CHOH/Rh(111)
functional: rev-vdW-DF2
minimum bond length from adsorbed-species carbon to surface rhodium: 2.06 Å
intra-adsorbate C–H bond length: 1.11 Å
intra-adsorbate C–O bond length: 1.36 Å
intra-adsorbate O–H bond length: 0.99 Å